Crystal  Space group  System  Functional  Remark  Principal ²⁷Al hyperfine value (smallest in size) [MHz]  Principal ²⁷Al hyperfine value (middle in size) [MHz]  Principal ²⁷Al hyperfine value (largest in size) [MHz]
wurtzite AlN  P63mc  Mg on Al's site next to Mg on Al's site, charge 0, spin 1, about Cs symmetry, nucleus: Al with 4 N at 1.86 to 1.90 Å, 1.87 Å from the atom with the most spin, mean of 2 alike  HSE06  the isotropic part lacks core polarization  -12.6  -13.8  -14.0